{"formula": "an In vacancy near the interface of pseudomorphic In0.5Ga0.5As on InP(001)", "case": "0.8 Å into the InP from interface 1, at a site bonded to 2 As + 2 P", "xc": "HSE", "remark": "one site in one model; a broken-symmetry spin state; this method missed its lab check", "spacing of the (q/q−1) and (q+1/q) charge transition levels, U_eff = ε(q/q−1) − ε(q+1/q), at q = -2 [eV]": 0.40}
{"formula": "Janus monolayer Ge2STe of SnS type with Ge–S in the top sublayer and Ge–Te in the bottom sublayer", "case": "uniform polarization reversal at fixed lattice, s is the path length over all atoms", "xc": "r²SCAN+rVV10", "remark": "not checked against measurements; the gap closes away from the polar form, so it's sensitive to the k-mesh", "energy at reaction coordinate s = 2.74 Å with respect to the initial structure [meV per 4-atom cell]": 240.5, "energy at reaction coordinate s = 3.1 Å with respect to the initial structure [meV per 4-atom cell]": 175.4, "energy at reaction coordinate s = 3.49 Å with respect to the initial structure [meV per 4-atom cell]": 7.4, "energy at reaction coordinate s = 3.84 Å with respect to the initial structure [meV per 4-atom cell]": 144.2, "energy at reaction coordinate s = 4.32 Å with respect to the initial structure [meV per 4-atom cell]": 397.8, "energy at reaction coordinate s = 4.72 Å with respect to the initial structure [meV per 4-atom cell]": 184.6}
{"formula": "bare α-Al2O3(1-102)", "case": "Cl atom (bonded to Al of the surface; accepting an H bond from O) of reacted HCl (split into Cl (on Al) and H (on O)), coverage 0.82 per nm²", "xc": "HSE06 ΔSCF on r²SCAN+rVV10 geometries", "remark": "its lab check passed, but had no case like this; other products may be lower", "Cl 2p3/2 core ionization energy (relative to the vacuum level of the surface with no adsorbate, calibrated using one experimental peak) [eV]": 203.56}
{"formula": "gaseous Hf(hmds)2(NMe2)Cl", "case": "from the crystal with space group P21/c, 8 formula units per primitive cell, hypothetical packing copied from the Zr analogue", "xc": "rev-vdW-DF2", "molecular dipole moment [D]": 1.95, "mean r(Hf–Cl) [Å]": 2.392, "mean r(Hf–N) [Å]": 2.041}
{"formula": "4H-SiC", "sg": "P6_3mc", "case": "pair made of Ti substituting for Si and a C self-interstitial, 4H polytype, charge +1, spin 1/2, on the quasi-cubic site of Si, about Cs symmetry, nucleus: C with 3 Si at 1.84 to 1.86 Å and 1 Ti at 2.02 Å, 2.89 Å from the atom with the most spin", "xc": "r²SCAN on HSE06 geometries", "remark": "this charge is never the stable one; in a test radical the isotropic part was over 25% off the all-electron value", "isotropic ¹³C hyperfine coupling constant [MHz]": 10.9, "dipolar ¹³C hyperfine coupling constant T (A∥ = a_iso + 2T) [MHz]": 5.81}
{"formula": "hydroxylated MgO(111), with 13.1 bridging OH per nm²", "case": "band of the O-H stretch of weakly hydrogen-bonded OH bonded to Hf and three Mg (the lower in wavenumber of 2 such; one mode per cell) at the reacting site after the step O-H* + Hf(NMe2)4 → O-Hf(NMe2)3* + HNMe2, 0.9 nm² cell", "xc": "GGA-PBEsol", "remark": "such values missed their lab check in r2SCAN+rVV10; the product may have lower forms", "harmonic wavenumber [1/cm]": 3588}
{"formula": "monoclinic HfO2", "sg": "P2_1/c", "case": "pair made of C substituting for O and Nb substituting for Hf, charge -2, spin 1/2, on the O site with 4 Hf at a mean 2.20 Å, about C1 symmetry, nucleus: Nb with 1 C at 1.99 Å and 6 O at 2.10 to 2.36 Å, part of the defect and with the most spin", "xc": "PBEsol on HSE06 geometries", "spin density integrated over the atom's Voronoi cell [electrons]": 0.605}
{"formula": "intermediate in the aqueous cleavage of the Si-O bond of Si(CH3)(OH)2-OH (a cluster model of a low-k organosilicate) by acid hydrolysis with H3O⁺", "case": "3 further explicit waters, etchant at 1 mol/L, associative path; at this point: adduct", "xc": "ωB97M-V/SMD//B3LYP-D4", "Wiberg bond index of the Si–O bond to the leaving group": 0.42, "net atomic charge of the silicon centre from intrinsic atomic orbitals [e]": 1.79, "IAO charge on the leaving O [e]": -0.70}